{"compound": "MoSi2-type PdTi2", "system": "(101) facet, t_film = 11.8 Å", "method": "r²SCAN", "E_surf [J m-2]": 2.21}
{"compound": "La8Zn", "space_group": "I4/mmm", "system": "(110) surface, 22.6 Å film", "method": "GGA-PBEsol", "E_surf [J m-2]": 0.82}
{"compound": "Rh3SiY2", "space_group": "P63/mmc", "system": "(10-10) facet, t_film = 9.5 Å", "method": "GGA-PBEsol", "E_surf [J m-2]": 1.86}
{"compound": "BaScCuTe3", "space_group": "P21/m", "system": "(110) surface, 7.6 Å film", "method": "r²SCAN", "E_surf [J m-2]": 0.41}